Calculated properties

RPBE//r²SCAN+rVV10 predicts that the reaction Cl* + H* → HCl(g) (recombinative desorption) at neighbouring atoms of two dimers in one row (Ge-Cl and Ge-H) on otherwise clean Si0.75Ge0.25(001)-2×1, strained to the lattice of Si (−1.0%) (2.36 nm² cell) (remark: not checked against measurements; one random arrangement of the alloy) has a reaction energy with products at infinite separation of 1.10 eV, a surface reaction energy excluding product desorption of 1.03 eV and an E_des of the gaseous product of 0.07 eV.
rev-vdW-DF2 predicts that an adlayer of atomic Zr on Si-terminated ZrSi2(021) (axes c < a < b) (0.92 nm² cell) (remark: the surface itself rearranges; may be far too high, as forms that rebuild the surface were set aside) has a work function at a coverage of 14.2 per nm² of 3.49 eV and a mean Bader partial charge summed over each adsorbate, at 14.2 adsorbates per square nanometer of 0.40 e.
LAK with a full core hole on r²SCAN geometries gives an O atom (neighbours Ga at 1.92 Å (which has 6 O), In at 2.10 Å (6 O), In at 2.12 Å (6 O)) in am-InGaZnO4 (undefected host, quenched structure no. 6, broadening width 1 eV, energies corrected to reproduce the experimental peak in ZnO) (remark: not checked against measurements; a learned potential made the glass) an absolute height of the 1st of 2 peaks in the oxygen K-edge absorption spectrum of 0.90 Mb and a peak absorption cross section at the oxygen K edge (2nd peak out of 2) of 0.86 Mb.
HSE06 on r²SCAN geometries gives an O atom (bonded to 2 In and 2 Zn; 2.33 Å from the defect) at interstitial H (charge +1; as a hydroxyl; nearest metals Zn at 2.5 Å, In at 2.6 Å, In at 2.6 Å, Zn at 2.6 Å and Zn at 2.9 Å) in amorphous In-Zn mixed oxide with a molar In-to-Zn ratio of 1:1 (remark: such values missed their lab check; a learned potential made the glass; includes a lasting rearrangement of the glass) a ¹⁷O quadrupolar coupling constant C_Q of 2.88 MHz.